slab model of the monoclinic ZrO2 (-111) surface (P21/c, free-standing, 6 cation layers), with 2 H2O taken up on each face, doped with 1 Al for Zr and 1 interstitial H per 44 Å² cell, dopants in the outermost cation layer | one-shot HSE06 on r2SCAN+rVV10 orbitals and geometries (remark: not checked against measurements) | solution energy (corundum and H2O consumed, monoclinic ZrO2 formed): 0.265 eV per Al
self-supporting (101)-cut sheet of tetragonal anatase (I41/amd) TiO2 made up of 6 layers of cations, 2×1 cell, bare, Al–F codoped (1 Al for Ti, 1 F for O) per 39 Å² cell, dopants in the middle layers | LDA on r2SCAN+rVV10 geometries (remark: not checked against measurements) | solution energy (taking up corundum and HF and giving off rutile TiO2 and H2O): -0.289 eV per Al | size of the change in the vacuum-level discontinuity caused by doping: 0.08 eV